At the RPBE//rev-vdW-DF2 level, the reaction RhCp(CO)2* → RhCp(CO)* + CO* on Rh(211) precovered with 1.7 (Cp) per nm² (supercell area of 1.78 nm²) (remark: the layer rearranges into a higher form than its reference, and a lower one may exist; an adsorbate's ring lies on the surface, and has nearly left its metal; the search may have missed a lower arrangement of the layer) shows an energy barrier for the surface reaction from the adsorbed initial state of 0.15 eV.
At the r2SCAN+rVV10//rev-vdW-DF2 level, the reaction CH3CH2CH2CH3* → CH3CH2CH2CH2* + H* on Ir(100) (remark: the same calculation in rev-vdW-DF2 missed its lab check) shows an energy barrier for the surface reaction from the adsorbed initial state of 0.34 eV and a TS energy vs. gas-phase reactant of -0.38 eV.
At the RPBE//rev-vdW-DF2 level, the reaction Ru(CH2CHCHCH2)(PhEt)* → Ru(cyclo[C(CHCH3)CHCHCHCHCH])(CH2CHCHCH2)* + H* on Ru(0001) precovered with 7.5 NH per nm² (1.59 nm² cell, PhEt: ethylbenzene) (remark: an adsorbate's ring lies on the surface, and has nearly left its metal; the layer has a lower arrangement that the search missed; the reactant is unbound in this method, so this means little) shows an energy barrier for the surface reaction from the adsorbed initial state of 0.77 eV.
At the optB88-vdW//rev-vdW-DF2 level, splitting of Mo(CH2CHCHCH2)2* into co-products Mo(CH2CHCHCH2)* and CH2CHCHCH2* on the (110) face of molybdenum (remark: the same calculation in rev-vdW-DF2 missed its lab check; the barrier may be too low, as DFT didn't follow the whole path; the barrier may be far too high, as the path may not begin at the reactant's lowest pose) shows an energy barrier for the surface reaction from the adsorbed initial state of 0.75 eV.